Simulation summary

Task: estimate the r2SCAN result for cubic In7Ga24VN32 (P-43m).
Answer: bulk modulus 180 GPa

Q: What does HSE06 give for tetragonal K2HgO2 (I4/mmm)?
A: The calculated energy band gap is 3.39 eV.